HgGaTeI (P3m1) / PET-OMat-S+D3(BJ) (machine-learned potential) / K_0: 21 GPa
LaCo2Zn5 (Immm), (010) surface, 3.6 Å film / r2SCAN+rVV10 / calculated E_g: 0.00 eV
MgY2HfO6(010) (P21/c), 8.5-Å-thick slab / HISS (remark: doubtful: it includes the strain energy of another functional's geometry) / surface energy: 1.56 J m-2
Ni3Si (Pm-3m) / DFT-PBEsol / ν_VRH: 0.288 / longitudinal wave speed c_L in a polycrystal: 6.957 km s⁻¹ / transverse acoustic velocity v_T in polycrystalline form: 3.796 km s⁻¹ / Debye temperature from elastic constants: 578.0 K